HSE06 predicts that ordered La2Se0.5S1.5Po (space group Cm) (remark: doubtful: it includes the strain energy of another functional's geometry) has a ΔH_mix relative to La2S2Po (P-3m1) and La2Se2Po (P-3m1) of 6.143 meV per atom.

optB88-vdW gives α-TiPd (remark: without LO-TO splitting) a top zone-centre optical mode of 244 cm-1.

LDA predicts that WSTe (space group R3m) (at a pressure of 2 GPa) has a calculated min. direct gap of 1.368 eV.

r²SCAN predicts that ScGaN2 (space group Cm) (+2% uniaxial strain along [010]) has an atomic volume of 12.6 Å³/atom.

r²SCAN gives Mg3Nb2O8 (space group C2/m) (under uniaxial strain of -3% in the [001] direction) a wavenumber of the lowest-lying optical phonon at the Brillouin zone centre (negative if imaginary) of 124.8 cm-1.

MACE-MPA-0 (machine-learned potential) predicts that Ba3Sc2ZrS9 (space group P-3m1) has a ΔEf of -1.70 eV per atom.

rev-vdW-DF2 gives Cs2Ag2HfS4 (space group C222) a ΔEf of -1.21 eV per atom.

AM05 gives CaFeO4 (space group I-4) (in the unit cell of CaRuO4) a largest atomic spin magnetic moment of 1.129 Bohr magnetons.

PBEsol gives MgScPt (space group Cmcm) (under biaxial strain of -4.5% in the (001) plane) an electronic DOS in a window of about ±0.2 eV centered on the Fermi energy of 0.630 states/eV per atom, an elastic strain energy of 43.41 meV per atom and a ⟨σ∥⟩ (tension positive) of -8.586 GPa.

HSE06+D3(BJ) predicts that C2F6O3 (space group P-1) (at a pressure of 4.5 GPa) has a calculated min. direct gap of 7.912 eV.

HSE12s predicts that NiLa3O (space group Pm-3m) has a wavenumber of the lowest-lying optical phonon at the Brillouin zone centre (negative if imaginary) of -57.26 cm-1.

PBEsol predicts that ordered SnZnSe1.5Te0.5 (space group C2) has a density of 5.907 g cm⁻³, a mean NN distance of 2.575 Å, a lattice parameter along the a axis of 13.25 Å, a unit-cell parameter b of 4.676 Å, a lattice constant c of 6.886 Å and an angle β between the conventional lattice vectors a and c of 105.1 °.

HSE06+BSE predicts that Ba2MgS2Cl2 (space group I4/mmm) has a binding energy E_bind of the lowest momentum-direct exciton of 0.646 eV and a BSE refractive index at 589 nm of 2.146.

r²SCAN gives HfPt2B2 (space group I4/mmm) (remark: without LO-TO splitting) a top zone-centre optical mode of 873 cm-1.

r²SCAN gives MnHfBr6 (space group R-3) (remark: doubtful) a harmonic mean of the directional hole effective masses of 1.198 mₑ.

vdW-DF-C09 predicts that MgMoN2 (space group P63/mmc) (+2% uniaxial strain along [0001], other dimensions held) has an elastic strain energy of 6.237 meV per atom and a uniaxial stress (tension positive) of 10.21 GPa.

r²SCAN predicts that HfTa2VC2 (space group Pm) (in the unit cell of TiTa2VC2) has an electronic DOS in a window of about ±0.2 eV centered on the Fermi energy of 0.319 states/eV per atom, a Drude plasma energy ħω_p averaged over directions of 3.540 eV and a ⟨ρλ⟩ (orientational average) of 18.46 10⁻¹⁶ Ω m².

HSE06 predicts that TaRhRu (space group P63/mmc) has a wavenumber of the lowest-lying optical phonon at the Brillouin zone centre (negative if imaginary) of 74.45 cm-1.

SOGGA gives Cu2AuSn2 (space group P3m1) an electronic DOS in a window of about ±0.2 eV centered on the Fermi energy of 0.383 states/eV per atom.

rVV10 gives ordered In0.75Ga0.25Se0.5S0.5 (space group Cm) (at a pressure of 3 GPa) a calculated band gap of 0.51 eV.

PET-OMat-S (machine-learned potential) predicts that V2CSb (space group P63/mmc) has a wavenumber of the lowest-lying optical phonon at the Brillouin zone centre (negative if imaginary) of 74.67 cm-1.

CAM-B3LYP gives Pb2SnSe2Te (space group P3m1) (remark: doubtful: it relaxed to a cell whose proportions differ from the given one's by over 8%) a calculated band gap of 3.02 eV.

HSE06 predicts that TiSn2Se6 (space group C2/m) (remark: doubtful) has a calculated min. direct gap of 0.896 eV.

r²SCAN predicts that YPt2Zn (space group I4/mmm) has a (ρλ)_ab of 27.26 10⁻¹⁶ Ω m² and a c-axis resistivity–mean free path product of 7.037 10⁻¹⁶ Ω m².

PET-OMAD-S (machine-learned potential) gives CrB-type YGe (space group Cmcm) (under biaxial strain of -0.8% in the (001) plane) a wavenumber of the lowest-lying optical phonon at the Brillouin zone centre (negative if imaginary) of 103.5 cm-1.

r²SCAN gives SrMn2F6 (space group P-31m) a lattice parameter along the a axis of 5.536 Å, a lattice constant c of 5.151 Å, a density of 3.783 g cm⁻³ and a mean NN distance of 2.151 Å.

PBEsol predicts that KYSeTe (space group R3m) has a ΔEf of -1.57 eV per atom.

HSE06 gives Pt5In (space group P-62m) (remark: without LO-TO splitting) a top zone-centre optical mode of 174 cm-1.

SevenNet-l3i5 (machine-learned potential) gives ordered In0.6Al0.4As0.2Sb0.8 (space group R3m) (-1.5% equibiaxial strain in (0001), other strain components zero) (remark: without LO-TO splitting) a top zone-centre optical mode of 333 cm-1.

HISS+SOC gives PbLaAgSeTe2 (space group Cmcm) a calculated band gap of 1.35 eV.

r²SCAN gives M-type LuTaO4 (space group C2/c) a minimum first-shell distance around O of 1.862 Å and a maximum distance from O to its first-shell neighbors of 1.941 Å.

r²SCAN gives D019 Fe3Ga (under uniaxial strain of +1.6% in the [0001] direction) (remark: without LO-TO splitting) a top zone-centre optical mode of 293 cm-1.